Calculated properties

1. Si at the Σ5 [001] symmetric tilt grain boundary with (210) boundary plane in fcc Rh, solute concentration per unit boundary area: 1.24 nm⁻²: r²SCAN (remark: this method missed its lab check) segregation energy from its most stable site in bulk Rh (negative if bound) (most stable site) -0.92 eV